{"compound": "NaAgHgGeSSe₃", "space_group": "P1, #1", "system": "under biaxial strain of +1% in the (010) plane", "method": "r²SCAN", "remark": "without LO-TO splitting", "highest Γ-point phonon frequency [1/cm]": 362}
{"compound": "Pd₅InSb", "space_group": "P4/mmm, #123", "method": "optB86b-vdW", "ΔEf [eV per atom]": -0.45}
{"compound": "Cs₄Cu₃Ag", "space_group": "Pmm2, #25", "system": "(001) biaxial strain, ε∥ = +2%, ε⊥ = 0", "method": "GGA-PBEsol", "energy relative to the unstrained structure [meV atom⁻¹]": 2.831, "mean in-plane stress σ∥ (positive = tensile) [GPa]": 0.593}
{"compound": "MgZnCd₅O₇", "space_group": "Cm, #8", "method": "MACE-MPA-0 (machine-learned potential)", "bulk elastic modulus [GPa]": 99}
{"compound": "MnFeAl2", "space_group": "Fm-3m", "method": "HSE12s", "remark": "without LO-TO splitting", "highest Γ-point phonon frequency [1/cm]": 291}
{"compound": "V₃Mo₂", "space_group": "I4/mmm, #139", "method": "LDA", "remark": "doubtful: it includes the strain energy of another functional's geometry", "ΔEf [eV per atom]": -0.10}
{"compound": "ZrTiN", "space_group": "Cmmm, #65", "method": "GGA-PBEsol", "calculated band gap [eV]": 0.00}
{"compound": "Sc₃GaN₄", "space_group": "Cmmm, #65", "system": "under biaxial strain of -1.5% in the (010) plane", "method": "N12-SX", "calculated direct gap Eg,dir [eV]": 1.565}
{"compound": "CaCo2BP", "space_group": "I4mm", "method": "HSE06", "minimum optical phonon frequency ω_min at the Γ point (imaginary modes negative) [1/cm]": 176.9}
{"compound": "HfSe₃", "space_group": "P2₁/m, #11", "method": "r2SCAN+D3(BJ)", "minimum optical phonon frequency ω_min at the Γ point (imaginary modes negative) [1/cm]": 49.40}
{"compound": "Ca₂PdIn", "space_group": "Cmmm, #65", "method": "GGA-PBEsol", "cell volume per atom [Å^3/atom]": 24.0}
{"compound": "BeO", "space_group": "I4/m", "method": "evGW0@PBEsol", "calculated band gap [eV]": 9.47, "measured": "BeO (wurtzite, P63mc): band gap 10.59 eV"}